DFT results

Crystal	System	Functional	Remark	Replacement energy of N by Ga (Ga from GaH3 gas − 3/2 H2, N to NH3 gas − 3/2 H2) [eV]	Solute segregation energy (zero at the corresponding site 4.3 Å deep, negative where this site is more stable) [eV]
Ga in place of one N atom in the top plane of the TiN(100) surface	Ga relaxes off the site	RPBE on rescaled rev-vdW-DF2 geometries	the same calculation in rev-vdW-DF2 missed its lab check on pure metals; run without spin, though it may be magnetic	0.46	-4.40